Simulation summary

According to DFT-r2SCAN, Sc2Ti4N3S3 (C2/c) has an energy of formation of -1.9 eV per atom.
At the DFT-r2SCAN level, V2IrPd3 (Pmm2) shows an energy of formation of -0.3 eV per atom.
According to r²SCAN+rVV10, CsScSnCl6 (P312) has an energy of formation of -2.0 eV per atom.
At the r²SCAN+rVV10 level, Na2CeMgSe4 (P2/m) shows an energy of formation of -1.6 eV per atom.
According to DFT-r2SCAN, CuAuAl2S4 (I-42m) has an energy of formation of -0.8 eV per atom.
According to r²SCAN+U, Ba3MgFe2O9 (P-3m1) has an energy of formation of -2.2 eV per atom.
According to DFT-r2SCAN, Sc4Co2Ni (R-3m) has an energy of formation of -0.2 eV per atom.
According to DFT-r2SCAN, Ti5Ga3O (P63/mcm) has an energy of formation of -1.1 eV per atom.
According to DFT-r2SCAN, Ti2CuZn8 (C2/m) has an energy of formation of -0.1 eV per atom.
According to DFT-r2SCAN, Sr2Zn3SnGe4 (P-4m2) has an energy of formation of -0.3 eV per atom.
According to DFT-r2SCAN, BaPt3GeP (Cmcm) has an energy of formation of -0.8 eV per atom.
According to DFT-r2SCAN, BaPdTlPb (Cmc21) has an energy of formation of -0.6 eV per atom.
According to DFT-r2SCAN, W2AlSi (P4mm) has an energy of formation of -0.2 eV per atom.
According to r²SCAN+rVV10, C2H2N4O12 (P21/c) has an energy of formation of -0.3 eV per atom.
According to DFT-r2SCAN, ScAu2Zn2Ga2 (R-3m) has an energy of formation of -0.4 eV per atom.
At the DFT-r2SCAN level, Gd2ZnPo2O6(SO4)2 (P-1) shows an energy of formation of -2.0 eV per atom.